rev-vdW-DF2 predicts that an ordered monolayer of the thiol C2H6S (R-SH → RS* + ½ H2, R = ethyl) on unmodified NiAl (110) surface (areal density 3.46 nm⁻², 2-molecule supercell) (remark: this kind of calculation missed its lab check) has a monolayer thickness (from the uncoated surface's top atom to the molecules', not counting H) of 3.5 Å.
rev-vdW-DF2 gives an ordered monolayer of the thiol C6H6S (R-SH → RS* + ½ H2, R = phenyl) on Ir(111) (clean surface) (areal density 5.24 nm⁻², 2-molecule supercell) (remark: this kind of calculation missed its lab check) a monolayer thickness (from the uncoated surface's top atom to the molecules', not counting H) of 6.1 Å.
rev-vdW-DF2 predicts that an ordered monolayer of the phosphonic acid C11H23O3P (R-PO(OH)2 → RPO3H* + H*, R = undec-10-enyl, H* on a surface anion) on adsorbate-free rutile-type TiO2(110) (areal density 2.61 nm⁻², 1-molecule supercell) (remark: this kind of calculation missed its lab check; sensitive to the slab's thickness) has a monolayer thickness (from the uncoated surface's top atom to the molecules', not counting H) of 8.5 Å.
rev-vdW-DF2 gives an ordered monolayer of the carboxylic acid C7H6O2 (R-COOH → RCOO* + H*, R = phenyl, H* on a surface anion) on unmodified AlN (10-10) surface (areal density 3.24 nm⁻², 1-molecule supercell) (remark: this kind of calculation missed its lab check) a monolayer thickness (from the uncoated surface's top atom to the molecules', not counting H) of 5.3 Å.
rev-vdW-DF2 gives an ordered monolayer of the phosphonic acid C6H7O3P (R-PO(OH)2 → RPO3H* + H*, R = phenyl, H* on a surface anion) on unmodified GaN (10-10) surface (areal density 2.43 nm⁻², 2-molecule supercell) (remark: this kind of calculation missed its lab check; protons moved, so the layer isn't quite the equation's product) a monolayer thickness (from the uncoated surface's top atom to the molecules', not counting H) of 6.5 Å.
rev-vdW-DF2 predicts that an ordered monolayer of the thiol C11H22S (R-SH → RS* + ½ H2, R = undec-10-enyl) on Cu(100) (clean surface) (areal density 4.51 nm⁻², 2-molecule supercell) (remark: this kind of calculation missed its lab check; without the metal adatoms that real thiolates bind) has a monolayer thickness (from the uncoated surface's top atom to the molecules', not counting H) of 13.1 Å.